With DFT (r2SCAN), we obtain for MnAl2O4 spinel (Fd-3m) (remark: not the ground state) a theoretical E_g of 2.52 eV.

Calculations on RuPb8 (P-62m) with HISS yield a theoretical E_g of 0.00 eV.

Calculations on HfTiMoPd (P4mm) with r2SCAN+rVV10 yield a theoretical E_g of 0.00 eV.

Calculations on a (001) slab of calcium niobium nitride (Ca₂NbN₃) (#15) (7.9 Å film) with DFT (PBEsol) yield a theoretical E_g of 1.73 eV.